Calculated properties

At the HSE06-D3(BJ)//r²SCAN+rVV10 level, the etch step (*Ge)SiHCl2 → *GeH + SiCl2(g) (SiCl2 leaving) on hydrogen-terminated germanium (111) with one Ge-H bond per top-layer atom (simulation box with 1.25 nm² in-plane area) (remark: its k-points omit Γ, so the gap may be too wide) shows a calculated energy gap E_g of the thin slab with its surface states prior to the reaction of 1.82 eV, a highest occupied level of the slab relative to the vacuum level before reaction of -5.11 eV, a vacuum-referenced lowest unoccupied eigenvalue of the slab prior to the step of -3.29 eV, a calculated band gap of the thin slab at the transition state, including surface states of 1.69 eV, a calculated thin-slab band gap including surface states after the reaction step and removal of any gaseous product of 1.82 eV and an E_HOMO − E_vac of the slab (after the step, any gaseous product desorbed) of -4.87 eV.